Calculations on monoclinic DyLi3S3 (No. 6) with a learned potential, quasi-harmonic to first order, on a structure that the potential relaxed and DFT didn't yield a mean linear thermal expansivity at room temperature calculated with a machine-learned force field (MLFF) of 17.6 ppm/K, a MLIP-predicted mean CLTE, 300 K to 1000 K of 19.6 ppm/K, a thermodynamic Grüneisen parameter at room temperature computed with a machine-learned interatomic potential of 1.03 and a MLIP-predicted isochoric thermal pressure coefficient at room temperature of 1.92 MPa/K. Calculations on tetragonal yttrium niobate (No. 141) with a learned potential, quasi-harmonic to first order, on a structure that the potential relaxed and DFT didn't yield a mean linear thermal expansivity at room temperature calculated with a machine-learned force field (MLFF) of 2.9 ppm/K, a MLIP-predicted mean CLTE, 300 K to 1000 K of 3.8 ppm/K, a thermodynamic Grüneisen parameter at room temperature computed with a machine-learned interatomic potential of 0.54, a MLIP-predicted isochoric thermal pressure coefficient at room temperature of 1.18 MPa/K, an a-axis CTE at room temperature (MLIP) of -1.2 ppm/K and a linear thermal expansion coefficient along the b axis at room temperature from a machine-learned potential of -1.2 ppm/K.